Computed values

1. MgAg2 (Fd-3m), on the lattice of MgCu2: vdW-DF computed E_g 0.00 eV
2. CoAl6 (I4/mmm): LDA (VWN) computed E_g 0.00 eV
3. Sr2OBr2 (Cmmm): HSE06@PBE computed E_g 4.63 eV
4. Al3GaSb2As2 (Fmm2): HSE06@PBE computed E_g 1.08 eV